| crystal | theory | remark | 0 K thermochemical threshold energy [eV] |
|---|---|---|---|
| the gas-phase dissociative ionization e⁻ + ZnMe(OPh) → Zn(OPh) + CH3⁺ + 2 e⁻ | ωB97M-V//ωB97X-D3(BJ) | not checked against measurements | 13.01 |